First-principles data

## KTlAl2Br8 (space group R-3)
r2SCAN+rVV10 results
convex hull distance ΔE_hull: 16 meV per atom
E_coh per atom: 3.26 eV atom⁻¹
density: 3.91 g/cc
ΔEf with SOC: -1.355 eV atom⁻¹

## KTi₂Br₆ (potassium titanium bromide) (space group C2/m, monoclinic)
r2SCAN+U+rVV10 results
net magnetic moment μ: 0.3 Bohr magnetons per atom